Simulation summary

r2SCAN+D3(BJ) gives Bi4Sb4Se6TeS5 (Pm, No. 6) (remark: doubtful: it includes the strain energy of another functional's geometry) an energy relative to the composition-weighted average of Bi2Sb2Se3Te3 and Bi2Sb2Se3S3 in their R3m forms of 7.467 meV/atom.